* α-cristobalite SiO$_2$(101) with a single-silanol density of 4.9 nm⁻², band of the Si-O stretch of OH bonded to Si (mixed with the bend of OH bonded to Si; motion of the slab's own bonds; the lower in wavenumber of 2 such; 3 modes per cell) at the reacting site before the step O-H* + Hf(MeCp)2Me(OMe) → O-Hf(MeCp)2Me* + MeOH, A$_{cell}$ = 1.6 nm²: rev-vdW-DF2 (remark: not checked against measurements) infrared band strength per cell for out-of-plane polarisation 300 km/mol